When the interface of β-AlxIn1−xGaO3 (x = 0.75) with β-Al0.75In0.5Ga0.75O3, strained to β-Ga2O3 (001) is calculated with a dielectric-dependent hybrid + spin-orbit coupling (remark: this method failed a lab check: barrier for holes), the valence-band edge of the first layer above that of the second layer is -0.154 eV.

When the interface of PbHfO3 with CaZrO3, strained to CaZrO3 (001) is calculated with a dielectric-dependent hybrid + spin-orbit coupling, the valence-band edge of the first layer above that of the second layer is 1.102 eV, the calculated Eg(first layer) is 3.080 eV and the calculated Eg(second layer) is 6.155 eV.

We ran a dielectric-dependent hybrid + spin-orbit coupling on the interface of KNbO3 with BaxCa1−xZrO3 (x = 0.5), strained to Ba0.5Ca0.5ZrO3 (001) and found that its valence-band edge of the first layer above that of the second layer is 0.741 eV, its calculated Eg(first layer) is 2.675 eV and its calculated Eg(second layer) is 5.555 eV.

We ran HSE06 + spin-orbit coupling on CdS/InAs0.25P0.75 on Hg0.1875Cd0.8125S(110) and found that its valence-band edge of the first layer above that of the second layer is -1.125 eV, its calculated Eg(first layer) is 2.102 eV and its calculated Eg(second layer) is 1.120 eV.

We ran a dielectric-dependent hybrid + spin-orbit coupling on PbHfO3/Sr0.5Ca0.5HfO3 on PbHfO3(001) and found that its valence-band edge of the first layer above that of the second layer is 1.191 eV, its calculated Eg(first layer) is 3.484 eV and its calculated Eg(second layer) is 6.450 eV.

When the interface of CdS1−xSex (x = 0.9375) with AlSb, strained to Zn0.5625Mg0.4375Te (110) is calculated with HSE06 + spin-orbit coupling, the valence-band edge of the first layer above that of the second layer is -1.154 eV, the calculated Eg(first layer) is 1.243 eV and the calculated Eg(second layer) is 1.483 eV.

We ran HSE06 + spin-orbit coupling on the interface of AlxGa1−xN (x = 0.25) with InxAl1−xN (x = 0.0625), strained to AlN (0001) (remark: this method failed a lab check: barrier for holes) and found that its valence-band edge of the first layer above that of the second layer is 0.460 eV.

When the interface of ZnSe1−xTex (x = 0.125) with GaAs, strained to GaAs (110) is calculated with HSE06 + spin-orbit coupling, the valence-band edge of the first layer above that of the second layer is -0.667 eV, the calculated Eg(first layer) is 2.082 eV and the calculated Eg(second layer) is 1.304 eV.

We ran a dielectric-dependent hybrid + spin-orbit coupling on β-Al0.25In0.25Ga1.5O3/β-Al1.5In0.25Ga0.25O3 on β-Al1.5In0.25Ga0.25O3(010) (remark: this method failed a lab check: barrier for holes) and found that its valence-band edge of the first layer above that of the second layer is 0.262 eV.

When the interface of Ge with Hg0.1875Zn0.1875Mg0.625S0.625Se0.375, strained to GaAs (110) is calculated with HSE06 + spin-orbit coupling, the valence-band edge of the first layer above that of the second layer is 2.102 eV, the calculated Eg(first layer) is 0.711 eV and the calculated Eg(second layer) is 2.673 eV.

We ran a dielectric-dependent hybrid + spin-orbit coupling on the interface of β-AlxIn1−xGaO3 (x = 0.75) with β-(AlxGa1−x)2O3 (x = 0.125), strained to β-Al0.75In0.25GaO3 (010) (remark: this method failed a lab check: barrier for holes) and found that its valence-band edge of the first layer above that of the second layer is -0.036 eV.

When the interface of GaP1−xSbx (x = 0.8125) with CdS1−xSex (x = 0.5625), strained to CdS0.4375Se0.5625 (110) is calculated with HSE06 + spin-orbit coupling, the valence-band edge of the first layer above that of the second layer is 1.571 eV, the calculated Eg(first layer) is 0.658 eV and the calculated Eg(second layer) is 1.639 eV.

We ran a dielectric-dependent hybrid + spin-orbit coupling on the interface of LaScO3 with PbZrxHf1−xO3 (x = 0.75), strained to PrScO3 (001) and found that its valence-band edge of the first layer above that of the second layer is -0.669 eV, its calculated Eg(first layer) is 6.182 eV and its calculated Eg(second layer) is 2.901 eV.

When the interface of β-(AlxGa1−x)2O3 (x = 0.25) with β-AlxIn1−xGaO3 (x = 0.75), strained to β-Ga2O3 (010) is calculated with a dielectric-dependent hybrid + spin-orbit coupling (remark: this method failed a lab check: barrier for holes), the valence-band edge of the first layer above that of the second layer is 0.053 eV.

When the interface of SrZrO3 with La0.5Bi0.5In0.25Y0.75O3, strained to SrZrO3 (001) is calculated with a dielectric-dependent hybrid + spin-orbit coupling, the valence-band edge of the first layer above that of the second layer is -1.055 eV, the calculated Eg(first layer) is 5.925 eV and the calculated Eg(second layer) is 4.102 eV.

When Sr0.5Pb0.5Zr0.75Ti0.25O3/Ba0.5Pb0.5SnO3 on Sr0.5Pb0.5Zr0.75Ti0.25O3(001) is calculated with a dielectric-dependent hybrid + spin-orbit coupling, the valence-band edge of the first layer above that of the second layer is 0.945 eV, the calculated Eg(first layer) is 3.391 eV and the calculated Eg(second layer) is 3.054 eV.